At the r2SCAN level, La4O4TeS (Cmmm) (+1.6% (100) biaxial strain) shows an energy relative to the unstrained cell of 4.806 meV/atom and a mean in-plane stress, positive in tension of 2.212 GPa.
According to r2SCAN, tetragonal PbTiO3 (P4mm) (+0.75% shear strain between [001] and [100]) has an energy relative to the unstrained cell of 0.120 meV/atom and a shear stress of 0.385 GPa.
At the PBEsol level, SnPb4Te5 (R-3m) (-3% (0001) biaxial strain) shows an energy relative to the unstrained cell of 12.07 meV/atom and a mean in-plane stress, positive in tension of -1.890 GPa.
According to r2SCAN, Pb4SSe2Te (P4/mmm) (+0.5% (001) biaxial strain) has an energy relative to the unstrained cell of 0.624 meV/atom and a mean in-plane stress, positive in tension of 0.652 GPa.
According to MACE-MPA-0 (machine-learned potential), AlNaSe2 (C2) ([010] axis strained uniaxially by +2.4%) has an energy relative to the unstrained cell of 1.360 meV/atom and a uniaxial stress, positive in tension of 0.491 GPa.
According to r2SCAN, zincblende mercury(II) selenide (+2% (110) biaxial strain) has an energy relative to the unstrained cell of 5.208 meV/atom and a mean in-plane stress, positive in tension of 1.436 GPa.
At the HISS level, cobalt monoboride (Pnma) (-1.6% (001) biaxial strain) shows an energy relative to the unstrained cell of 7.296 meV/atom and a mean in-plane stress, positive in tension of -10.28 GPa.
According to r2SCAN, InHg2CuTe4 (Cm) (+2.4% (010) biaxial strain) has an energy relative to the unstrained cell of 8.574 meV/atom and a mean in-plane stress, positive in tension of 1.729 GPa.
At the LDA level, Ag3SO4F (P-43m) ([110] axis strained uniaxially by -1%) shows an energy relative to the unstrained cell of 0.063 meV/atom and a uniaxial stress, positive in tension of -0.134 GPa.
At the r2SCAN+D3(BJ)-ATM level, Ga4N3As (P3m1) (+3% biaxial strain in the (10-10) plane) (remark: doubtful) shows an energy relative to the unstrained cell of 19.11 meV/atom.
According to PBEsol, SnCuLaS3 (P2_1/m) (-1% (001) biaxial strain) has an energy relative to the unstrained cell of 0.871 meV/atom and a mean in-plane stress, positive in tension of -0.621 GPa.
According to PBEsol, zinc-blende BeS (F-43m) (+0.75% biaxial strain in the (110) plane) has an energy relative to the unstrained cell of 0.904 meV/atom and a mean in-plane stress, positive in tension of 1.626 GPa.
According to r2SCAN, RhScTe (F-43m) (+0.75% (001) biaxial strain) has an energy relative to the unstrained cell of 1.370 meV/atom and a mean in-plane stress, positive in tension of 1.410 GPa.
According to EAM (force field), CuAu I ([100] axis strained uniaxially by +1%) has an energy relative to the unstrained cell of 0.579 meV/atom and a uniaxial stress, positive in tension of 1.296 GPa.
At the rev-vdW-DF2 level, MoSeTe (R3m) (+1.5% (0001) biaxial strain) shows an energy relative to the unstrained cell of 5.133 meV/atom and a mean in-plane stress, positive in tension of 2.498 GPa.
At the HSE12s level, In8SnPb (C2/m) (-2.4% biaxial strain in the (010) plane) (remark: doubtful: the k-mesh, or the interpolation on it, may be too coarse) shows an energy relative to the unstrained cell of 4.830 meV/atom.